gas-phase reaction MoCl5(OtBu) → MoCl5 + OtBu by a collision-limit estimate on ωB97M(2)//PBE0-D3(BJ) (remark: not checked against measurements) → log10 of an upper bound on the high-pressure rate constant in s⁻¹ at 200 °C -5.1, log10 of an upper bound on the high-pressure rate constant in s⁻¹ at 300 °C -0.8, log10 of an upper bound on the high-pressure rate constant in s⁻¹ at 400 °C 2.3
gas-phase reaction Ge(SMe)4 → Ge(SMe)3 + SMe by a collision-limit estimate on r2SCAN-D4//PBE0-D3(BJ) (remark: not checked against measurements) → log10 of an upper bound on the high-pressure rate constant in s⁻¹ at 200 °C -11.2, log10 of an upper bound on the high-pressure rate constant in s⁻¹ at 300 °C -5.8, log10 of an upper bound on the high-pressure rate constant in s⁻¹ at 400 °C -2.0
gas-phase reaction InMe2(CH2tBu) → InMe2 + CH2tBu by a collision-limit estimate on ωB97M-V//PBE0-D3(BJ) (remark: not checked against measurements) → log10 of an upper bound on the high-pressure rate constant in s⁻¹ at 200 °C -8.7, log10 of an upper bound on the high-pressure rate constant in s⁻¹ at 300 °C -3.7, log10 of an upper bound on the high-pressure rate constant in s⁻¹ at 400 °C -0.2
gas-phase reaction CCl → C + Cl by a collision-limit estimate on ωB97M-V//PBE0-D3(BJ) (remark: not checked against measurements) → log10 of an upper bound on the high-pressure rate constant in s⁻¹ at 200 °C -29.8, log10 of an upper bound on the high-pressure rate constant in s⁻¹ at 300 °C -21.9, log10 of an upper bound on the high-pressure rate constant in s⁻¹ at 400 °C -16.4
gas-phase reaction Ir(C5Me5)(chd) → Ir(chd) + C5Me5, chd: 1,3-cyclohexadiene by a collision-limit estimate on ωB97M-V//PBE0-D3(BJ) (remark: not checked against measurements) → log10 of an upper bound on the high-pressure rate constant in s⁻¹ at 200 °C -36.6, log10 of an upper bound on the high-pressure rate constant in s⁻¹ at 300 °C -26.4, log10 of an upper bound on the high-pressure rate constant in s⁻¹ at 400 °C -19.2
gas-phase reaction La(EtCp)3 → La(EtCp)2 + EtCp by a collision-limit estimate on ωB97M-V//PBE0-D3(BJ) (remark: not checked against measurements) → log10 of an upper bound on the high-pressure rate constant in s⁻¹ at 200 °C -27.0, log10 of an upper bound on the high-pressure rate constant in s⁻¹ at 300 °C -18.6, log10 of an upper bound on the high-pressure rate constant in s⁻¹ at 400 °C -12.6
the gas-phase reaction Ru(C2Me2)(CO)4 → Ru(C2Me2)(CO)3 + CO, C2Me2: 2-butyne by a collision-limit estimate on CCSD(T)//PBE0-D3(BJ) (remark: not checked against measurements) → log10 of an upper bound on the high-pressure rate constant in s⁻¹ at 200 °C 8.5, log10 of an upper bound on the high-pressure rate constant in s⁻¹ at 300 °C 10.2, log10 of an upper bound on the high-pressure rate constant in s⁻¹ at 400 °C 11.3
the gas-phase reaction V(NtBu)Me3 → V(NtBu)Me2 + Me by a collision-limit estimate on CCSD(T)//PBE0-D3(BJ) (remark: not checked against measurements) → log10 of an upper bound on the high-pressure rate constant in s⁻¹ at 200 °C -9.4, log10 of an upper bound on the high-pressure rate constant in s⁻¹ at 300 °C -4.5, log10 of an upper bound on the high-pressure rate constant in s⁻¹ at 400 °C -1.1
gas-phase reaction P(vinyl)3 → P(vinyl)2 + vinyl by a collision-limit estimate on CCSD(T)//PBE0-D3(BJ) (remark: not checked against measurements) → log10 of an upper bound on the high-pressure rate constant in s⁻¹ at 200 °C -14.6, log10 of an upper bound on the high-pressure rate constant in s⁻¹ at 300 °C -8.7, log10 of an upper bound on the high-pressure rate constant in s⁻¹ at 400 °C -4.5
the gas-phase reaction Y(dmap)3 → Y(dmap)2 + dmap, dmap: 1-dimethylamino-2-propoxo by a collision-limit estimate on ωB97M(2)//PBE0-D3(BJ) (remark: not checked against measurements; the functionals disagree widely) → log10 of an upper bound on the high-pressure rate constant in s⁻¹ at 200 °C -38.0, log10 of an upper bound on the high-pressure rate constant in s⁻¹ at 300 °C -27.6, log10 of an upper bound on the high-pressure rate constant in s⁻¹ at 400 °C -20.3
the gas-phase reaction CoBr2 → CoBr + Br by a collision-limit estimate on ωB97M(2)//PBE0-D3(BJ) (remark: not checked against measurements) → log10 of an upper bound on the high-pressure rate constant in s⁻¹ at 200 °C -21.8, log10 of an upper bound on the high-pressure rate constant in s⁻¹ at 300 °C -15.1, log10 of an upper bound on the high-pressure rate constant in s⁻¹ at 400 °C -10.4
the gas-phase reaction BiMe2F → BiMe2 + F by a collision-limit estimate on r2SCAN-D4//PBE0-D3(BJ) (remark: not checked against measurements) → log10 of an upper bound on the high-pressure rate constant in s⁻¹ at 200 °C -30.0, log10 of an upper bound on the high-pressure rate constant in s⁻¹ at 300 °C -21.8, log10 of an upper bound on the high-pressure rate constant in s⁻¹ at 400 °C -16.1